Calculated properties

r2SCAN predicts that a neutral tin vacancy (site 1 of 2) in Cu$_{2}$Cd$_{3}$Sn$_{3}$O$_{8}$ (copper cadmium tin oxide) (space group C2) (32-atom cell, from the pure elements) has a defect formation enthalpy ΔH$_{f}$ of 0.91 eV.

r2SCAN predicts that neutral phosphorus on the gallium site in Al2 As2 Ga1 P1 (space group Cm) (36-atom cell, from the pure elements) has a defect formation enthalpy ΔH$_{f}$ of 2.90 eV.

PET-OMat-S+D3(BJ) (machine-learned potential) predicts that neutral phosphorus on the boron site in boron phosphide (BP) (space group I-4m2) (under +1.6% of biaxial strain in the (001) plane, 32-atom cell, P-rich) has a defect formation enthalpy ΔH$_{f}$ of 1.38 eV.

r2SCAN gives a neutral In vacancy in Sc3InN4 (space group Pmmm) (32-atom cell, from the pure elements) (remark: doubtful: it includes the strain energy of another functional's geometry) a defect formation enthalpy ΔH$_{f}$ of 5.02 eV.

PBE+D4 gives a neutral sulfur vacancy in MgCdS$_{2}$ (magnesium cadmium sulfide) (space group R-3m) (28-atom cell, from the pure elements) (remark: doubtful: it includes the strain energy of another functional's geometry) a defect formation enthalpy ΔH$_{f}$ of 2.86 eV.

PBEsol predicts that a neutral niobium self-interstitial in niobium diarsenide (NbAs$_{2}$) (space group C2/m) (36-atom cell, As-rich) (remark: doubtful: it includes the strain energy of another functional's geometry) has a defect formation enthalpy ΔH$_{f}$ of 3.62 eV.

SCAN gives a neutral silicon self-interstitial in Ge3 Si2 Sn1 (space group I-4m2) (54-atom cell, from the pure elements) (remark: doubtful: it includes the strain energy of another functional's geometry) a defect formation enthalpy ΔH$_{f}$ of 3.53 eV.

r2SCAN predicts that a neutral P vacancy (next to 4 Al) in GaAl3P3As (space group R3m) (32-atom cell, from the pure elements) (remark: doubtful: it includes the strain energy of another functional's geometry) has a defect formation enthalpy ΔH$_{f}$ of 4.44 eV.

PBE predicts that neutral aluminum on the niobium site in Nb-Co-Al compound NbCo$_{2}$Al (space group P4/mmm) (32-atom cell, from the pure elements) has a defect formation enthalpy ΔH$_{f}$ of -0.35 eV.

PBE+D3 predicts that a neutral selenium vacancy (2-fold site) in orthorhombic antimony selenide (40-atom cell, Sb-rich) (remark: doubtful: it includes the strain energy of another functional's geometry) has a defect formation enthalpy ΔH$_{f}$ of 1.18 eV.

PBEsol gives a neutral Te vacancy (next to 2 Al and 2 Cd) in AgCd2AlTe4 (space group Pmm2) (32-atom cell, from the pure elements) a defect formation enthalpy ΔH$_{f}$ of 3.17 eV.

PBE gives a neutral tantalum vacancy in C4 Si2 Ta1 W1 (space group P3m1) (32-atom cell, from the pure elements) a defect formation enthalpy ΔH$_{f}$ of 3.53 eV.

rSCAN predicts that a neutral silicon vacancy in YRu$_{2}$Si$_{2}$ (yttrium ruthenium silicide) (space group I4/mmm) (25-atom cell, from the pure elements) (remark: doubtful: it includes the strain energy of another functional's geometry) has a defect formation enthalpy ΔH$_{f}$ of 4.73 eV.

LDA predicts that a neutral lithium interstitial in B4 magnesium oxide (48-atom cell, O-rich) (remark: doubtful: it includes the strain energy of another functional's geometry) has a defect formation enthalpy ΔH$_{f}$ of 1.31 eV.

PBE gives a neutral silicon vacancy (site 1 of 8) in Ge1 Si1 (space group P2$_{1}$) (32-atom cell, Ge-rich) (remark: doubtful) a defect formation enthalpy ΔH$_{f}$ of 3.17 eV.

PET-OMat-S (machine-learned potential) gives neutral tin on the germanium site in Ge1 Si2 Sn1 (space group R3m) (52-atom cell, from the pure elements) a defect formation enthalpy ΔH$_{f}$ of 0.12 eV.

SCAN gives neutral arsenic on the indium site (site 1 of 2) in In$_{2}$Ga$_{3}$AlAs$_{6}$ (indium gallium aluminum arsenide) (space group Pm) (24-atom cell, from the pure elements) (remark: doubtful: it includes the strain energy of another functional's geometry) a defect formation enthalpy ΔH$_{f}$ of 1.85 eV.

PBEsol predicts that neutral tin on the germanium site in Ge1 O4 Sn1 (space group Pmn2$_{1}$) (24-atom cell, from the pure elements) has a defect formation enthalpy ΔH$_{f}$ of 0.11 eV.

PET-OMat-S (machine-learned potential) gives a neutral P vacancy (next to 4 Ga) in InGaAsP (space group Pmm2) (24-atom cell, from the pure elements) a defect formation enthalpy ΔH$_{f}$ of 2.54 eV.

PBE gives neutral gallium on the antimony site (next to 1 Al and 3 Ga) in GaAl$_{2}$Sb$_{3}$ (gallium aluminum antimonide) (space group P3m1) (24-atom cell, from the pure elements) a defect formation enthalpy ΔH$_{f}$ of 1.23 eV.

PBEsol gives a neutral sulfur vacancy in calcium sulfate (CaSO$_{4}$) (space group Pmn2$_{1}$) (24-atom cell, from the pure elements) a defect formation enthalpy ΔH$_{f}$ of 14.01 eV.

LDA gives neutral palladium on the gallium site in Li-Pd-Ga compound LiPdGa$_{2}$ (space group Fm-3m) (32-atom cell, from the pure elements) (remark: doubtful: it includes the strain energy of another functional's geometry) a defect formation enthalpy ΔH$_{f}$ of -0.20 eV.

PBEsol gives a neutral N interstitial in HfNbCN (space group P-6m2) (32-atom cell, from the pure elements) a defect formation enthalpy ΔH$_{f}$ of 2.82 eV.

PBE predicts that a neutral chlorine vacancy (site 3 of 4) in NaAgCl$_{2}$ (sodium silver chloride) (space group P2/m) (24-atom cell, from the pure elements) has a defect formation enthalpy ΔH$_{f}$ of 2.64 eV.

SCAN predicts that neutral lithium on the aluminum site (site 1 of 2) in Li$_{2}$AgAl$_{3}$O$_{6}$ (lithium silver aluminum oxide) (space group C2/m) (36-atom cell, from the pure elements) (remark: doubtful: it includes the strain energy of another functional's geometry) has a defect formation enthalpy ΔH$_{f}$ of 5.00 eV.

MACE-MPA-0 (machine-learned potential) gives a neutral cobalt vacancy (site 1 of 2) in Co$_{3}$NiSi$_{8}$ (cobalt nickel silicide) (space group Cmmm) (24-atom cell, from the pure elements) a defect formation enthalpy ΔH$_{f}$ of 2.98 eV.

WC gives neutral arsenic on the indium site (3-fold site) in As3 Ga4 In2 N3 (space group P3m1) (36-atom cell, from the pure elements) (remark: doubtful: it includes the strain energy of another functional's geometry) a defect formation enthalpy ΔH$_{f}$ of 2.13 eV.

PBE+D3(BJ) gives neutral germanium on the silicon site in Ge3 N8 Si3 (space group R3) (28-atom cell, from the pure elements) (remark: doubtful: it includes the strain energy of another functional's geometry) a defect formation enthalpy ΔH$_{f}$ of 2.37 eV.

r2SCAN predicts that neutral sulfur on the selenium site in Cd1 Hg1 S1 Se1 (space group R3m) (28-atom cell, from the pure elements) has a defect formation enthalpy ΔH$_{f}$ of -0.06 eV.

MACE-MPA-0+D3(BJ) (machine-learned potential) predicts that a neutral gallium vacancy in zinc-blende gallium phosphide (32-atom cell, Ga-rich) has a defect formation enthalpy ΔH$_{f}$ of 2.67 eV.

r²SCAN+rVV10 predicts that a neutral oxygen vacancy (3-fold site) in M-yttrium niobate (24-atom cell, from the pure elements) has a defect formation enthalpy ΔH$_{f}$ of 6.55 eV.

PBEsol gives neutral palladium on the silicon site (next to 2 Ni, 2 Pd and 5 Ru) in Ru$_{4}$PdNi$_{3}$Si$_{4}$ (ruthenium palladium nickel silicide) (space group Pm) (24-atom cell, from the pure elements) a defect formation enthalpy ΔH$_{f}$ of 2.87 eV.